| formula | symmetry | system | method | remark | result | experimental value |
|---|---|---|---|---|---|---|
| HfTiO4 | P1 | temperature: 300 K | DFT-r2SCAN | - | κph ∥ a 4.2 W m⁻¹ K⁻¹; κL,b 2.8 W m⁻¹ K⁻¹; LTC along the c-axis 4.0 W m⁻¹ K⁻¹ | - |
| MgInSb | Pnma | at 300 K | r2SCAN+rVV10 | - | phonon thermal conductivity 0.58 W m⁻¹ K⁻¹; κL (isotopically pure) 0.58 W m⁻¹ K⁻¹; κ_lat (grain size 100 nm) 0.48 W m⁻¹ K⁻¹; thermal diffusivity due to phonons 0.40 mm²/s; volumetric heat capacity at constant volume 1.44 MJ/(m³ K); anharmonic phonon line width in % of frequency (heat-capacity-weighted average) 6.5 | - |
| B2 CsI | - | temperature: 300 K | r2SCAN+rVV10 | - | phonon thermal conductivity 1.1 W m⁻¹ K⁻¹; κL (isotopically pure) 1.1 W m⁻¹ K⁻¹; κ_lat (grain size 100 nm) 0.88 W m⁻¹ K⁻¹; thermal diffusivity due to phonons 1.3 mm²/s; volumetric heat capacity at constant volume 0.88 MJ/(m³ K); anharmonic phonon line width in % of frequency (heat-capacity-weighted average) 3.8 | thermal conductivity = 1 W/(m K) |
| CuCoPdO4 | Imma | temperature: 600 K | r2SCAN+U | - | phonon thermal conductivity 8.5 W m⁻¹ K⁻¹; κL (isotopically pure) 8.6 W m⁻¹ K⁻¹; κ_lat (grain size 100 nm) 5.6 W m⁻¹ K⁻¹; thermal diffusivity due to phonons 2.3 mm²/s; volumetric heat capacity at constant volume 3.73 MJ/(m³ K); anharmonic phonon line width in % of frequency (heat-capacity-weighted average) 2.2 | - |
| Ni2ZrSnO6 | R3 | temperature: 300 K | r2SCAN+U | - | κph ∥ a 13 W m⁻¹ K⁻¹; κL,b 13 W m⁻¹ K⁻¹; LTC along the c-axis 14 W m⁻¹ K⁻¹ | - |
| KNaPrTaO5 | P4/nmm | at 300 K | DFT-r2SCAN | - | phonon thermal conductivity 2.7 W m⁻¹ K⁻¹; κL (isotopically pure) 2.7 W m⁻¹ K⁻¹; κ_lat (grain size 100 nm) 2.0 W m⁻¹ K⁻¹; thermal diffusivity due to phonons 1.2 mm²/s; volumetric heat capacity at constant volume 2.20 MJ/(m³ K); anharmonic phonon line width in % of frequency (heat-capacity-weighted average) 3.9 | - |
| Ge8Se7S | P-1 | temperature: 300 K | r2SCAN+rVV10 | - | κph ∥ a 5.7 W m⁻¹ K⁻¹; κL,b 5.7 W m⁻¹ K⁻¹; LTC along the c-axis 2.0 W m⁻¹ K⁻¹ | - |
| HfTiSi2O8 | I-4m2 | temperature: 300 K | DFT-r2SCAN | - | phonon thermal conductivity 10 W m⁻¹ K⁻¹; κL (isotopically pure) 10 W m⁻¹ K⁻¹; κ_lat (grain size 100 nm) 7.0 W m⁻¹ K⁻¹; thermal diffusivity due to phonons 3.8 mm²/s; volumetric heat capacity at constant volume 2.69 MJ/(m³ K); anharmonic phonon line width in % of frequency (heat-capacity-weighted average) 1.5 | - |
| LiGa(SeO3)2 | I-42d | at 300 K | DFT-r2SCAN | - | phonon thermal conductivity 3.3 W m⁻¹ K⁻¹; κL (isotopically pure) 3.3 W m⁻¹ K⁻¹; κ_lat (grain size 100 nm) 2.4 W m⁻¹ K⁻¹; thermal diffusivity due to phonons 1.5 mm²/s; volumetric heat capacity at constant volume 2.22 MJ/(m³ K); anharmonic phonon line width in % of frequency (heat-capacity-weighted average) 2.2 | - |
| AgGe2As3 | Cc | at 600 K | DFT-r2SCAN | metallic, and in good metals electrons carry most of the heat; the lattice part leaves out scattering by electrons, so may be too high | κph ∥ a 2.1 W m⁻¹ K⁻¹; κL,b 1.7 W m⁻¹ K⁻¹; LTC along the c-axis 1.9 W m⁻¹ K⁻¹ | - |
| zinc-blende ZnS | F-43m | temperature: 300 K | DFT-r2SCAN | - | phonon thermal conductivity 36 W m⁻¹ K⁻¹; κL (isotopically pure) 41 W m⁻¹ K⁻¹; κ_lat (grain size 100 nm) 12 W m⁻¹ K⁻¹; thermal diffusivity due to phonons 19 mm²/s; volumetric heat capacity at constant volume 1.91 MJ/(m³ K); anharmonic phonon line width in % of frequency (heat-capacity-weighted average) 1.8 | thermal conductivity = 27 W/(m K) (m-ZnS grade) |
| RbNdP4O12 | C2/c | temperature: 300 K | DFT-r2SCAN | - | κph ∥ a 1.4 W m⁻¹ K⁻¹; κL,b 1.3 W m⁻¹ K⁻¹; LTC along the c-axis 1.2 W m⁻¹ K⁻¹ | - |
| MgPSe2S | C2/m | temperature: 300 K | r2SCAN+rVV10 | - | κph ∥ a 7.9 W m⁻¹ K⁻¹; κL,b 7.2 W m⁻¹ K⁻¹; LTC along the c-axis 1.9 W m⁻¹ K⁻¹ | - |
| SrRuSbO6 | P312 | temperature: 600 K | DFT-r2SCAN | - | κph ∥ a 4.8 W m⁻¹ K⁻¹; κL,b 4.8 W m⁻¹ K⁻¹; LTC along the c-axis 2.1 W m⁻¹ K⁻¹ | - |
| MgTi2O2(PO4)2 | P21/c | at 300 K | DFT-r2SCAN | - | κph ∥ a 5.9 W m⁻¹ K⁻¹; κL,b 5.4 W m⁻¹ K⁻¹; LTC along the c-axis 5.4 W m⁻¹ K⁻¹ | - |
| tetragonal Ni3P | - | temperature: 600 K | DFT-r2SCAN | metallic, and in good metals electrons carry most of the heat; the lattice part leaves out scattering by electrons, so may be too high | phonon thermal conductivity 1.6 W m⁻¹ K⁻¹; κL (isotopically pure) 1.7 W m⁻¹ K⁻¹; κ_lat (grain size 100 nm) 1.5 W m⁻¹ K⁻¹; thermal diffusivity due to phonons 0.44 mm²/s; volumetric heat capacity at constant volume 3.78 MJ/(m³ K); anharmonic phonon line width in % of frequency (heat-capacity-weighted average) 5.0 | - |
| AlF3 | P4/nmm | temperature: 300 K | DFT-r2SCAN | - | phonon thermal conductivity 4.6 W m⁻¹ K⁻¹; κL (isotopically pure) 4.6 W m⁻¹ K⁻¹; κ_lat (grain size 100 nm) 4.1 W m⁻¹ K⁻¹; thermal diffusivity due to phonons 1.7 mm²/s; volumetric heat capacity at constant volume 2.64 MJ/(m³ K); anharmonic phonon line width in % of frequency (heat-capacity-weighted average) 2.0 | AlF3 (phase not stated): thermal conductivity = 0.31 W/(m K) (cross-plane, 0.194-0.544 um film on sapphire) |
| Ba5CaTe6 | C2/m | temperature: 300 K | r2SCAN+rVV10 | - | κph ∥ a 3.6 W m⁻¹ K⁻¹; κL,b 3.3 W m⁻¹ K⁻¹; LTC along the c-axis 3.6 W m⁻¹ K⁻¹ | - |
| SrLa2SnO6 | R-3 | temperature: 300 K | DFT-r2SCAN | - | κph ∥ a 3.4 W m⁻¹ K⁻¹; κL,b 3.4 W m⁻¹ K⁻¹; LTC along the c-axis 2.7 W m⁻¹ K⁻¹ | - |
| SrSiO3 | Pna2_1 | temperature: 600 K | DFT-r2SCAN | - | phonon thermal conductivity 2.0 W m⁻¹ K⁻¹; κL (isotopically pure) 2.0 W m⁻¹ K⁻¹; κ_lat (grain size 100 nm) 1.7 W m⁻¹ K⁻¹; thermal diffusivity due to phonons 0.94 mm²/s; volumetric heat capacity at constant volume 2.14 MJ/(m³ K); anharmonic phonon line width in % of frequency (heat-capacity-weighted average) 5.3 | - |
| CaPtIrO6 | P-31c | temperature: 600 K | DFT-r2SCAN | - | phonon thermal conductivity 5.9 W m⁻¹ K⁻¹; κL (isotopically pure) 5.9 W m⁻¹ K⁻¹; κ_lat (grain size 100 nm) 4.7 W m⁻¹ K⁻¹; thermal diffusivity due to phonons 2.0 mm²/s; volumetric heat capacity at constant volume 2.95 MJ/(m³ K); anharmonic phonon line width in % of frequency (heat-capacity-weighted average) 2.0 | - |
| SrHgO2 | R-3m | temperature: 300 K | DFT-r2SCAN | - | phonon thermal conductivity 12 W m⁻¹ K⁻¹; κL (isotopically pure) 13 W m⁻¹ K⁻¹; κ_lat (grain size 100 nm) 6.5 W m⁻¹ K⁻¹; thermal diffusivity due to phonons 7.1 mm²/s; volumetric heat capacity at constant volume 1.76 MJ/(m³ K); anharmonic phonon line width in % of frequency (heat-capacity-weighted average) 2.3 | - |
| Sr2ZnWO6 | P21/c | at 300 K | DFT-r2SCAN | - | phonon thermal conductivity 2.6 W m⁻¹ K⁻¹; κL (isotopically pure) 2.6 W m⁻¹ K⁻¹; κ_lat (grain size 100 nm) 2.3 W m⁻¹ K⁻¹; thermal diffusivity due to phonons 0.98 mm²/s; volumetric heat capacity at constant volume 2.68 MJ/(m³ K); anharmonic phonon line width in % of frequency (heat-capacity-weighted average) 3.5 | - |
| MgFeRhO4 | P4_122 | temperature: 300 K | r2SCAN+U | - | phonon thermal conductivity 25 W m⁻¹ K⁻¹; κL (isotopically pure) 25 W m⁻¹ K⁻¹; κ_lat (grain size 100 nm) 9.7 W m⁻¹ K⁻¹; thermal diffusivity due to phonons 8.7 mm²/s; volumetric heat capacity at constant volume 2.82 MJ/(m³ K); anharmonic phonon line width in % of frequency (heat-capacity-weighted average) 1.0 | - |